First-principles data

Cl10 Mn3 Te1 (#34) | r2SCAN+rVV10 (remark: the magnetic order is undecided) | net magnetic moment μ: 0.36 μB per atom
ordered In0.25Ga0.75Sb (#121) | r2SCAN+rVV10 | density: 5.63 g cm⁻³ | energy relative to the most stable decomposition products: 8 meV/atom | E_coh per atom: 3.06 eV/atom